DFT results

With derived from AMSET without the carriers' screening of phonons (r2SCAN's bands fitted to HSE06's, with spin-orbit coupling), and from the phonons' Boltzmann equation (r2SCAN+rVV10), we obtain for ZrBr2 (space group R-3m) (temperature: 600, bands: hse06, carriers: electrons, doping: 19) a peak figure of merit with electrons at 600 K for the lattice scaled from 300 K of 0.4.
With derived from AMSET without the carriers' screening of phonons (r2SCAN's bands fitted to HSE06's, with spin-orbit coupling), and from the phonons' Boltzmann equation (r2SCAN+rVV10), we obtain for rock-salt MgTe (temperature: 300) a peak figure of merit with electrons at 600 K for the lattice scaled from 300 K of 0.22.
With derived from AMSET without the carriers' screening of phonons (r2SCAN's bands fitted to HSE06's, with spin-orbit coupling), and from the phonons' Boltzmann equation (r2SCAN+rVV10), we obtain for HgS (space group C2/c) (temperature: 300) a peak figure of merit with electrons at 600 K for the lattice scaled from 300 K of 0.5.
With derived from AMSET without the carriers' screening of phonons (r2SCAN's bands fitted to HSE06's, with spin-orbit coupling), and from the phonons' Boltzmann equation (r2SCAN), we obtain for marcasite-type RuAs2 (space group Pnnm) a peak figure of merit with electrons at 600 K for the lattice scaled from 300 K of 0.090.